Computed values

r2SCAN+rVV10 predicts that the reaction O-SiHCl2* + H2O → O-SiHCl(OH)* + HCl (co-reactant's ligand exchange; following O-H* + SiHCl3 → O-SiHCl2* + HCl; the grafted Si is bonded to one O of the surface) on hydroxylated α-cristobalite SiO₂(101) with 4.9 single silanols per nm² (cell cross-section 1.63 nm² parallel to the surface) has a length of the newly formed Si-O bond in the product of 1.63 Å and a length of the newly formed H-O bond in the product of 0.98 Å.